DFT results

DFT-PBEsol predicts that Sc2Ru3In (Cmmm) (remark: without LO-TO splitting) has a top optical phonon of 254 cm-1.
optB88-vdW predicts that TaTi2Sn2Se10 (P3m1) has a density of states within about 0.4 eV of the Fermi level of 0.335 states/eV per atom.
r2SCAN+SOC gives the (010) surface of Cd2Hg2ZnS5 (Cm) (6.1 Å film) (remark: doubtful: it includes the strain energy of another functional's geometry) a surface energy of 0.4 J/m2.
MS1 gives IrPd3Ni4Si8 (Cm, #8) a density of states within about 0.4 eV of the Fermi level of 0.283 states/eV per atom.
SCAN predicts that carbon replacing oxygen (site 3 of 3) in CaV2O6 (C2/m, #12) (1 out of 18) (remark: doubtful: it includes the strain energy of another functional's geometry) has a substitution energy of 8.4 eV.
BLYP predicts that a (10-10)-oriented slab of Hf2Mn3Fe (thickness ≈ 12 Å, indices referred to the ordered cell, Ti substituted for the outermost Mn) has a density of states within about 0.2 eV of the Fermi level of 1.156 states/eV per atom, a spin polarisation near the Fermi level of 10.36 % and a largest spin moment on one atom of 1.586 μB.
SOGGA predicts that Y4RuNi3(110) (P4/mmm, #123) (slab thickness = 4.7 Å) has a density of states within about 0.2 eV of the Fermi level of 0.856 states/eV per atom.
r2SCAN+D3(BJ) gives Y2OIBr (C2/m, #12) a density of 4.851 g/cm³, a mean distance to the nearest neighbour of 2.531 Å, a lattice constant a of 20.64 Å, a lattice constant b of 3.957 Å, a lattice constant c of 6.732 Å and a β of the conventional cell of 93.72 °.
MACE-MPA-0 (machine-learned potential) gives a neutral technetium-on-thallium antisite defect in Tl2TcCl6 (Fm-3m, #225) (36 atoms per supercell, pure elements as reference) (remark: doubtful: the cell's symmetry or starting geometry may have kept it from a lower structure) a defect formation energy of 5.6 eV.
DFT-PBEsol predicts that silver replacing rhodium in HfRhNi4 (F-43m, #216) (1 out of 4) has a density of states within about 0.4 eV of the Fermi level of 1.192 states/eV per atom.
BLYP gives Ti substituting for W in D019 WCo3 (P63/mmc) (1 in 6) a density of states within about 0.4 eV of the Fermi level of 0.879 states/eV per atom, a spin polarisation near the Fermi level of -5.11 %, a net spin moment of the cell of 5.123 μB and a largest spin moment on one atom of 0.349 μB.
DFT-PBEsol gives Sn substituting for Mg in Sr2MgZn (R3m) (1 in 7) a lattice constant a of 4.716 Å, a lattice constant c of 22.77 Å, a mean distance from the doped site to its 3 nearest neighbours of 2.734 Å and a change in volume per atom of -0.316 %.
DFT-PBEsol gives Re substituting for Co in hcp Co (P63/mmc) (1 in 36) a lattice constant a of 2.465 Å, a lattice constant c of 3.968 Å, a mean distance from the doped site to its 12 nearest neighbours of 2.477 Å and a change in volume per atom of 0.506 %.
r2SCAN-L predicts that zirconium replacing chromium in L12 CrPt3 (1 out of 8) has a density of states within about 0.4 eV of the Fermi level of 1.085 states/eV per atom, a spin polarisation near the Fermi level of 48.22 %, a net spin moment of the cell of 20.35 μB and a largest spin moment on one atom of 3.069 μB.
r2SCAN+SOC predicts that a neutral platinum vacancy (next to 12 Pt) in ScPt7 (Fm-3m, #225) (32-atom supercell) has a density of states within about 0.4 eV of the Fermi level of 0.950 states/eV per atom.
DFT-r2SCAN predicts that a neutral silicon vacancy (next to 3 Zn) in La2AuZnSi2 (P-6m2, #187) (24 atoms per supercell, pure elements as reference) has a defect formation energy of 2.5 eV.
DFT-HSE06 gives Be2ZnCd2SSe4 (Cm, #8) a volume of 22 Å³/atom.
DFT (LDA) predicts that In substituting for Si in PtNiSi (P4/nmm) (1 in 8) has a density of states within about 0.4 eV of the Fermi level of 0.200 states/eV per atom.
DFT-HSE06 predicts that Ti6SnSb2(10-10) (P-62m, #189) (slab thickness = 6.2 Å) has a density of states within about 0.2 eV of the Fermi level of 0.870 states/eV per atom.
DFT-HSE06 predicts that HfAu4Ga(100) (Cmmm, #65) (slab thickness = 4.9 Å) (remark: doubtful: it includes the strain energy of another functional's geometry) has a surface energy of 1.0 J/m2.
DFT-r2SCAN predicts that zirconium replacing palladium (site 2 of 3) in PdSe (P42/m, #84) (1 out of 16) has a density of states within about 0.4 eV of the Fermi level of 0.246 states/eV per atom.
r2SCAN+D3(BJ) gives a sheet of MnV2S6 (C2/m) (2 layers) a theoretical band gap of 0.0 eV.
DFT-r2SCAN gives LiCaSn (P-6m2, #187) a density of states within about 0.2 eV of the Fermi level of 0.363 states/eV per atom.
HSEsol gives the (100) surface of TaFe2Pt (I-4m2) (3.7 Å film) a work function of 4.4 eV.